DFT results

r2SCAN meta-GGA predicts that Cu at infinite dilution in In2PdSr [Cmcm, no. 63] (remark: it replaces Pd) has a heat of solution at saturation of 0.33 eV and a change of volume of -0.7 Å³ per solute atom.